Simulation summary

Q: What does r2SCAN meta-GGA give for Al2PAs (R3m)?
A: The V/N is 22 Å3/atom.

Task: estimate the PET-MAD-S 1.6 (machine-learned potential) result for a neutral Si-on-C antisite (site 2 of 3) in SnSi4C5 (I-4m2) (50-atom cell, from the pure elements).
Answer: formation energy 3.7 eV

Q: What does HSE06 hybrid DFT give for a (11-20)-oriented surface of rhombohedral CdMgTe2 (R3m) (t_film = 4.6 Å)?
A: The electron affinity is 3.1 eV.

Task: estimate the GGA-PBE result for a (10-10)-oriented surface of trigonal AuLi2Mg3 (P-3m1) (t_film = 12.0 Å).
Answer: N(E) within ~0.2 eV of EF 0.420 states/eV per atom

Task: estimate the GGA-PBEsol result for a (111)-oriented surface of CaF2-type nickel disilicide (t_film = 6.2 Å).
Answer: average nearest-neighbor distance 2.305 Å, separation of the film's two opposite outermost atomic planes 4.387 Å and shortest interatomic contact 2.302 Å

Task: estimate the r2SCAN+D3(BJ) result for triclinic AlIn3Se4 (P1).
Answer: calculated E_gap 1.6 eV

Task: estimate the GGA-PBEsol result for K2Mg3Ga3 (R3m).
Answer: N(E) within ~0.4 eV of EF 0.319 states/eV per atom

Q: What does GGA-PBEsol give for Ti substituting for V in GaVC2 (R3m) (1 in 7) (remark: doubtful)?
A: The a-axis length is 3.294 Å and the length of lattice vector c is 15.61 Å.

Task: estimate the PBE+D3 result for the (010) surface of Al3P2As (Imm2) (17.6 Å film).
Answer: calculated E_gap 1.0 eV

Q: What does GGA-PBEsol give for a neutral Pd-on-Na antisite in Na2PdC2 (P-3m1) (under -2% of biaxial strain in the (0001) plane (on the ordered crystal's own axes), 30-atom cell) (remark: doubtful)?
A: The total magnetic moment per cell is 1 Bohr magnetons.

Q: What does HSE06@PBE give for a free-standing 2D crystal of monoclinic Bi2InS2SbTe4 (Pm) (thickness 1 layer)?
A: The calculated E_gap is 1.2 eV.

Q: What does GGA-PBE give for tetragonal O4TiV (I-4m2)?
A: The net magnetization is 0.2 μ_B/atom.